zinc telluride, Sn dopant on a Zn site (SnZn), global-minimum configuration found for each charge state
functional: DD-r2SCAN
remark: not checked against measurements
triply degenerate eigenvalue of the elastic dipole tensor (q = +2, EF = Ev, > 0 for dilatation of the crystal): 8.1 eV

sphalerite (zinc monosulfide), Be at an interstitial site (Be_i), in the most stable geometry along its diffusion pathway
functional: PBEsol
remark: not checked against measurements
triply degenerate eigenvalue of the elastic dipole tensor (q = +2, EF = Ev, > 0 for dilatation of the crystal): 8.4 eV

gallium monophosphide, Zr dopant on a Ga site (ZrGa), global-minimum configuration found for each charge state
functional: HSE06
remark: not checked against measurements
triply degenerate eigenvalue of the elastic dipole tensor (q = +1, EF = Ev, > 0 for dilatation of the crystal): 7.5 eV

indium monophosphide, Mo dopant on an In site (MoIn), global-minimum configuration found for each charge state
functional: r²SCAN
remark: the spin is unsure
one third of the trace of the isotropic elastic dipole tensor, Tr(P)/3, in the 0 charge state (positive if the defect expands the lattice): -4.3 eV

zinc-blende SiGe (space group F-43m), Fe on Si's site, an ordered alloy, in its lowest form at each charge
functional: r²SCAN
remark: not checked against measurements
triply degenerate eigenvalue of the elastic dipole tensor (q = -1, EF = Ev, > 0 for dilatation of the crystal): 1.5 eV

cubic BAs (space group F-43m), interstitial Ru, in the lowest form on its migration path
functional: PBEsol
remark: not checked against measurements
one third of the trace of the isotropic elastic dipole tensor, Tr(P)/3, in the 0 charge state (positive if the defect expands the lattice): 13.1 eV

rock-salt TaC (space group Fm-3m), Pd on Ta's site
functional: PBEsol
remark: not checked against measurements
principal value of the isotropic elastic dipole tensor, P (positive = expansive): 2.2 eV

aluminium arsenide, Ag at an interstitial site (Ag_i), in the most stable geometry along its diffusion pathway
functional: PBEsol
remark: a rival form or path lies close; not checked against measurements
triply degenerate eigenvalue of the elastic dipole tensor (q = +1, EF = Ev, > 0 for dilatation of the crystal): 5.9 eV

zinc-blende CdTe (space group F-43m), interstitial F, in the lowest form on its migration path
functional: HSE06
remark: not checked against measurements
triply degenerate eigenvalue of the elastic dipole tensor (q = -1, EF = Ev, > 0 for dilatation of the crystal): -0.3 eV

gallium monoarsenide, Sb dopant on a Ga site (SbGa), global-minimum configuration found for each charge state
functional: DD-r2SCAN
one third of the trace of the isotropic elastic dipole tensor, Tr(P)/3, in the 0 charge state (positive if the defect expands the lattice): 10.0 eV

platinum, Pd-vacancy complex (VPt–PdPt), in the most stable geometry along its diffusion pathway
functional: RPBE
remark: a rival form or path lies close; the same calculation in PBEsol missed its lab check
principal value of the isotropic elastic dipole tensor, P (positive = expansive): -10.5 eV